Computed values

r2SCAN run on In15Mg4La (P4/mmm, tetragonal) finished: bulk modulus = 47 GPa
r2SCAN run on Y2Fe3Sn5 (C2/m) finished: states at the Fermi level = 0.42 per eV per atom